Computed values

formula  space group  functional  remark  result  measured
BaSb₂O₆ (101̄2) covered by TiO₂ (112) (I4₁/amd), coincidence cell 2  -  r2SCAN+rVV10  -  work of separation per unit area 1.13 J/m²; minimum interfacial distance 1.92 angstrom; interfacial dipole shift 1.02 eV  -
Li₂O (111)/KMgF₃ (100) heterointerface  -  r2SCAN+rVV10 with HSE06 band edges  -  ΔEv (Li₂O relative to KMgF₃) 3.35 eV; ΔEc (Li₂O relative to KMgF₃) 0.222 eV  -
P63/mmc BN(0001) on R3m MoS2(0001)  -  r2SCAN+rVV10 with HSE06 band edges  -  ΔEv (BN relative to MoS₂) -0.557 eV; ΔEc (BN relative to MoS₂) 3.55 eV  -
CdTe (110)/RbLaO₂ (101̄4) heterointerface  -  r2SCAN+rVV10 with HSE06 band edges  -  ΔEv (CdTe relative to RbLaO₂) 0.652 eV; ΔEc (CdTe relative to RbLaO₂) -2.80 eV  -
Ca₂IrO₆Ta  P2₁/c  DFT (PBEsol)  -  shear modulus G 77 GPa; tensile modulus 204 GPa  -
MgCl₂ (0001)/cubic GaN (110) heterointerface  -  r2SCAN+rVV10 with HSE06 band edges  -  ΔEv (MgCl₂ relative to GaN) -2.64 eV; ΔEc (MgCl₂ relative to GaN) 1.35 eV  -
Fm-3m Au(100) on Fm-3m NaI(100)  -  r2SCAN+rVV10  this method failed a lab check: work of separation  work of separation per unit area 0.526 J/m²  -
Pt (111)/cubic CdS (111)A contact  -  r2SCAN+rVV10 with HSE06 band edges  this method failed a lab check: a barrier's change between two metals on one substrate  Ec − EF at the interface 1.16 eV; EF − Ev at the interface 0.945 eV  Pt on CdS: Schottky barrier for electrons = 1.1 eV (298 K, chemically prepared surface, photoresponse)